DFT results

Si(100)-(2×1), with one NH2 and one H on each dimer, and every NH2 on the same side of the row, reaction NH2* + aniline → NHPh* + NH3, 1.18 nm² cell, gas at 10 Pa by transition-state theory on rev-vdW-DF2//r2SCAN+rVV10 (remark: this method missed its lab check on sticking probabilities; with estimated vibrations) -> activation energy of the reaction from the adsorbed state, from the local Arrhenius slope at 250 °C 1.27 eV, log k (base 10, k in s⁻¹) for the surface reaction from the adsorbed state at 250 °C -0.8, log10 of the backward rate constant (s⁻¹) at 250 °C 0.9, decadic logarithm of the reaction probability per incident molecule at 250 °C -12.6
pristine TiN(100), reaction HfCl4 → HfCl3* + Cl* at a full inhibitor layer of aniline (bound by aniline → C6H6N* + ½ H2; 4.5 per nm²), surface cell area 1.78 nm², p = 10 Pa by transition-state theory on optB88-vdW//r2SCAN+rVV10 (remark: not checked against measurements; from a constrained structure, not a true saddle; the inhibitors move aside, over an unknown barrier; with estimated vibrations) -> activation energy of the reaction from the adsorbed state, from the local Arrhenius slope at 250 °C 1.51 eV, log k (base 10, k in s⁻¹) for the surface reaction from the adsorbed state at 250 °C -3.0, decadic logarithm of the reaction probability per incident molecule at 250 °C -16.4
OH-covered Cu2O(100) (5.6 bridging OH per nm²), a model for native Cu oxide, reaction [C2H5O]* + HfCl4 → Cl* + [C2H5O]HfCl3 at a full inhibitor layer of ethanol (bound by EtOH + OH* → C2H5O* + H2O; 5.6 per nm²), surface cell area 1.43 nm², p = 10 Pa by transition-state theory on r2SCAN+rVV10 (remark: not checked against measurements; a higher saddle may lie on the way; an unconfirmed saddle; with estimated vibrations) -> activation energy of the reaction from the adsorbed state, from the local Arrhenius slope at 250 °C 0.73 eV, log10 of the pre-exponential factor for the reaction from the adsorbed state in s⁻¹ at 250 °C 12.5, log k (base 10, k in s⁻¹) for the surface reaction from the adsorbed state at 250 °C 5.5, decadic logarithm of the reaction probability per incident molecule at 250 °C -8.6
SiOCH, modeled as methylated amorphous SiO2 with 2.8 Si-CH3 and 1.4 OH per nm², reaction phenol → OPh* + H* (by O-H scission, opening one of the surface's Si-O bonds), surface cell area 1.45 nm², p = 10 Pa by transition-state theory on r2SCAN+rVV10 (remark: this method missed its lab check on sticking probabilities; one patch of a glass that a learned potential made; the slab may have a lower form) -> activation energy of the reaction from the adsorbed state, from the local Arrhenius slope at 250 °C 1.07 eV, log10 of the pre-exponential factor for the reaction from the adsorbed state in s⁻¹ at 250 °C 12.5, log k (base 10, k in s⁻¹) for the surface reaction from the adsorbed state at 250 °C 2.3, log10 of the backward rate constant (s⁻¹) at 250 °C 2.1, log10 of forward reaction events per site per second at 250 °C, disregarding the reverse reaction -3.9